Simulation summary

At the r2SCAN level, an In atom (with a share of the trapped electrons; neighbours O at 2.14, 2.15, 2.18 and 2.39 Å; nearest metal In at 2.98 Å; 2.41 Å from the defect) at interstitial H (charge -1; as a hydroxyl; nearest metals In at 2.4 Å, In at 2.5 Å, Zn at 2.6 Å, In at 2.7 Å and In at 2.8 Å) in amorphous In-Zn oxide (In:Zn = 2:1) (remark: not checked against measurements; a learned potential made the glass; it may ionize in a larger cell; metals trap two of the electrons, and in HSE06 such forms are almost never as stable as charge +1; includes a lasting rearrangement of the glass; without the cell's charged background, about 0.2 eV higher per unit of positive charge; with the core hole its sign may differ) shows an initial-state contribution to the In 1s binding energy shift from the average over In atoms in the defect-free film of 0.46 eV and an initial-state In 1s core-level binding energy shift relative to the same atom in the defect-free structure of 0.62 eV.

According to ωB97M-V//ωB97X-D3(BJ), gaseous Cu(MeCp)2 (name: bis(methylcyclopentadienyl)copper) (remark: not checked against measurements; spin-contaminated) has an IP_vert of 6.96 eV.